First-principles data

Compound, Space group, Case, Theory, Remark, Result
0.5 ML O(3-fold hollow)/Mo(110)-(2×1), -, "C atom (bonded to 2 H, C and S) of intact adsorbed EtSH, coverage 0.89 per nm²", PBEsol ΔSCF on r²SCAN+rVV10 geometries, "not checked against measurements; at best metastable, as a reacted form is lower", "core-level C 1s binding-energy shift (relative to C bonded to 2 H, C and S in gaseous EtSH, after adding the adsorbate-free surface's work function) -0.99 eV"
hcp calcium metal, -, -, TASK, not checked against measurements, ballistic conductance per area (across the (0001) plane) 0.539 ×10¹⁵ S/m²; ballistic conductance per area (across the (10-10) plane) 0.544 ×10¹⁵ S/m²; ballistic conductance per area (across the (11-20) plane) 0.544 ×10¹⁵ S/m²; ballistic conductance per area (across the (10-11) plane) 0.552 ×10¹⁵ S/m²; ballistic conductance per area (mean over all planes) 0.544 ×10¹⁵ S/m²
InGaZnO4 (amorphous), -, "one H2 molecule, at one cell's bottleneck, in a ring of 2 Ga, 1 In, 2 Zn and 5 O atoms, centred 1.55 Å from the nearest atom of the undisturbed glass, closest contact H to O 1.86 Å, at the transition state", r²SCAN+rVV10, "a learned potential made the glass; bonds of the glass change; for the intact gas, which may also react with the glass", harmonic wavenumber of the guest with the glass held still (highest mode) 4060 cm-1; harmonic wavenumber of the guest with the glass held still (2nd highest mode) 1080 cm-1; harmonic wavenumber of the guest with the glass held still (3rd highest mode) 870 cm-1; harmonic wavenumber of the guest with the glass held still (4th highest mode) 750 cm-1; harmonic wavenumber of the guest with the glass held still (5th highest mode) 440 cm-1
Rh(PF3)2* fragmentation step giving Rh(PF3)* + PF3* on a RhAl(110) slab with an Al/Rh mixed termination, -, -, rev-vdW-DF2, this method puts whole depositions too far uphill, reaction energy (each species adsorbed separately) 0.05 eV
amorphous In-Ga-Zn oxide (In:Ga:Zn = 5:1:3), -, "In atom (bonded to 6 O; 3.02 Å from the defect) at interstitial H (charge +1; as a hydroxyl; nearest metals In at 2.5 Å, In at 2.5 Å, In at 3.0 Å, In at 3.0 Å and In at 3.0 Å)", LAK on r²SCAN geometries, "such values missed their lab check, which had only other elements; a learned potential made the glass", quadrupole coupling C_Q of ¹¹⁵In -135 MHz
interstitial H in a stack of amorphous ZrO2 between TiN(001) electrodes with 5.2 more O per nm², -, "8.1 Å from the electrode's outer plane at interface 1, in the amorphous ZrO2, 8.6×10¹³ per cm²", r²SCAN, one site in one model; includes a wider rearrangement of the stack; only one void was searched; not checked against measurements, formation energy at the electrode's Fermi level (against H2 molecules) 0.02 eV
Sr-substituted polar orthorhombic ZrO2 with Sr on 3.12% of cation sites and 1.56% of the O sites vacant to compensate it, -, "(111) film at -3% biaxial strain, one quasi-random Zr31SrO63 cell, single domain, axis 1 the long one and 3 along the polarization as counted from fluorite", r²SCAN+rVV10, not checked against measurements, elastic constant C44 87 GPa; elastic constant C55 93 GPa; elastic constant C66 123 GPa
gallium(III) nitride, P63mc, "Mg_Ga at the perfect basal screw dislocation, Burgers vector 1/3⟨11-20⟩, line along ⟨11-20⟩, core structure: shuffle set, in the middle of a six-membered ring, one defect per 12.7 Å of line", r²SCAN, this method missed its lab check in Si, "binding energy to the dislocation (positive if they attract, Fermi level 0.16 eV above the valence band) 0.85 eV; binding energy to the dislocation (positive if they attract, Fermi level 2.15 eV above the valence band) 0.70 eV"